Simulation summary

r2SCAN+rVV10 shifted to the HSE06 gap predicts that rhombohedral ordered K0.375Na0.625Cl (space group R-3m) has an ordinary refractive index at 589 nm of 1.59 and a refractive index nc at 589 nm of 1.60.
r2SCAN+rVV10 shifted to the HSE06 gap gives tetragonal CdNa2GeS4 (space group I-4) an ordinary refractive index at 589 nm of 2.21 and a refractive index nc at 589 nm of 2.15.